{"formula": "wurtzite CdSe", "sg": "P63mc", "case": "(10-10) surface, 7.6 Å film", "xc": "PBE+D3(BJ)", "remark": "doubtful: it includes the strain energy of another functional's geometry", "surface energy per unit area [J/m2]": 0.47}
{"formula": "beta-tin Si", "case": "(0 0 1) slab, 8.6 Å film", "xc": "CHGNet 0.3.0 (machine-learned potential)", "surface energy per unit area [J/m2]": 0.39, "measured": "Si (Fd-3m): surface energy = 1.23 J/m² ({111} implied)"}
{"formula": "W4Mo", "sg": "R-3m", "case": "(0001) surface, 4.5 Å film", "xc": "DFT-PBEsol", "density of states within about 0.2 eV of the Fermi energy [states/eV per atom]": 0.704}
{"formula": "CoFe2Mn", "sg": "P4mm", "xc": "DFT-PBEsol", "lowest ω_opt(Γ) (< 0 if imaginary) [1/cm]": 203.8}
{"formula": "AlSb", "case": "thin film exposing the (11-20) face, about 11 Å thick", "xc": "DFT-PBEsol", "IP [eV]": 5.04}
{"formula": "SnCuO2", "sg": "P4mm", "case": "ultrathin sheet, 2 layers", "xc": "PBE+D3(BJ)", "average nearest-neighbour interatomic distance [Å]": 2.020, "geometric thickness (center to center of the outermost atoms) [Å]": 5.928, "mean interlayer spacing ⟨d⟩ [Å]": 4.380}
{"formula": "TiHfW2O8", "sg": "Pmmm", "xc": "DFT (r2SCAN)", "E_form [eV per atom]": -2.70}
{"formula": "MgZnSe2", "sg": "P3m1", "xc": "PET-MAD-S 1.6 (machine-learned potential)", "elastic stiffness constant C44 [GPa]": 17.62}
{"formula": "B1 VC", "case": "(0 0 1) slab, 4.1 Å film", "xc": "DFT (LDA)", "remark": "doubtful: it includes the strain energy of another functional's geometry", "surface energy per unit area [J/m2]": 1.93, "measured": "VC (Fm-3m): mean surface energy = 1.35 J/m²"}
{"formula": "Sr2F3Cl", "sg": "R3m", "case": "(11-20) slab, 4.2 Å film", "xc": "PET-MAD-S 1.6 (machine-learned potential)", "surface energy per unit area [J/m2]": 0.50}
{"formula": "AlGa5N6", "sg": "P31m", "case": "neutral V(Ga) (site 1 of 2), 36-atom cell", "xc": "DFT-PBEsol", "computed maximum bandgap in the neighbourhood of the Fermi energy [eV]": 1.688, "computed energy of the lowest unoccupied state relative to the highest occupied state [eV]": 0.040}
{"formula": "Ga2Li2SiGe", "sg": "P-4m2", "case": "neutral V(Si), 24-atom cell", "xc": "DFT (r2SCAN)", "average outward breathing displacement of the defect's nearest neighbours [Å]": 0.122, "maximum host-atom displacement [Å]": 2.116}
{"formula": "Zn3MgO4", "sg": "Cm", "case": "(0 1 0) slab, 6.5 Å film", "xc": "DFT (LDA)", "E_vac − E_CBM [eV]": 4.49}
{"formula": "ZrHf4Se10", "sg": "P-3m1", "xc": "DFT-PBEsol", "remark": "doubtful: it includes the strain energy of another functional's geometry", "E_form [eV per atom]": -1.33}
{"formula": "Sr6MgCdIr2O12", "sg": "R32", "xc": "DFT (r2SCAN)", "remark": "doubtful: it includes the strain energy of another functional's geometry", "E_form [eV per atom]": -2.34}
{"formula": "Heusler VMn2Al", "sg": "Fm-3m", "xc": "SevenNet-0 (machine-learned potential)", "cell volume per atom [Å³ per atom]": 12.3}
{"formula": "FeCo", "sg": "P3m1", "xc": "DFT-PBEsol", "lattice parameter along the a axis [Å]": 2.456, "lattice parameter c [Å]": 12.15}
{"formula": "SnGaAlCd3O8", "sg": "Cm", "xc": "revTPSS", "remark": "doubtful", "hole conductivity effective mass (directional harmonic mean) [m0]": 2.437}
{"formula": "Al2CuNi", "sg": "Cm", "case": "(0 1 0) slab, 7.3 Å film", "xc": "PET-OMat-S (machine-learned potential)", "surface energy per unit area [J/m2]": 1.70}
{"formula": "NaKBr2F8", "sg": "I422", "case": "neutral Li(i), 24-atom cell", "xc": "HSE06@PBE", "computed energy of the lowest unoccupied state relative to the highest occupied state [eV]": 2.448, "cell spin magnetic moment [Bohr magnetons]": 1, "maximum local spin moment [Bohr magnetons]": 0.392}
{"formula": "SnCSi10", "sg": "Cm", "xc": "DFT (r2SCAN)", "density of states within about 0.4 eV of the Fermi energy [states/eV per atom]": 0.077, "ΔH_mix relative to SnSi5 (Amm2) and CSi5 (Amm2) [meV atom⁻¹]": 6.388}
{"formula": "SnCaRb2Cl5Br", "sg": "Amm2", "xc": "DFT-PBE", "hole conductivity effective mass (directional harmonic mean) [m0]": 0.444}
{"formula": "galena (PbS)", "case": "(1 1 0) slab, 12.7 Å film", "xc": "DFT-PBE", "IP [eV]": 4.59, "measured": "PbS (Fm-3m): ionisation energy = 5 eV (photoemission threshold)"}
{"formula": "Ge3Si2C", "sg": "P3m1", "case": "As(Ge) (next to 3 Ge and 1 Si), 1 in 12", "xc": "DFT-PBE", "density of states within about 0.4 eV of the Fermi energy [states/eV per atom]": 0.139}
{"formula": "Ge2BiSb3Te8", "sg": "Pm", "xc": "HSE06@PBE", "remark": "doubtful: the step to a band edge, which was taken from another method's bands, may not hold here", "computed bandgap [eV]": 0.44}
{"formula": "ilmenite-type SnZnO3", "sg": "R-3", "case": "Bi(Sn), 1 in 8", "xc": "DFT (LDA)", "remark": "doubtful", "cell spin magnetic moment [Bohr magnetons]": 0.926}
{"formula": "AlAgLi2N2", "sg": "Pmn2_1", "case": "neutral V(Ag), 24-atom cell, from the pure elements", "xc": "DFT-PBE", "E_f [eV]": -0.81}
{"formula": "CdZnMg10O12", "sg": "P-1", "xc": "DFT-PBE", "electron effective mass m* [m0]": 0.32}
{"formula": "LuLaCO", "sg": "R3m", "case": "(11-20) slab, 3.6 Å film", "xc": "MACE-MPA-0 (machine-learned potential)", "surface energy per unit area [J/m2]": 0.93}
{"formula": "Ti2Si2N4SO", "sg": "Cm", "xc": "DFT-PBE", "ω_max(Γ) of the simulation cell [1/cm]": 954.3}
{"formula": "B27-TiB", "case": "Hf(Ti), 1 in 16", "xc": "DFT (r2SCAN)", "lattice parameter along the a axis [Å]": 6.134, "unit cell dimension b [Å]": 3.059, "lattice parameter c [Å]": 4.583, "avg. dopant–NN distance (7 neighbors) [Å]": 2.433, "atomic volume change ΔΩ/Ω_0 [%]": 1.477}
{"formula": "CsSbWO6", "sg": "Imma", "xc": "hybrid DFT (HSE06)", "computed bandgap [eV]": 4.27}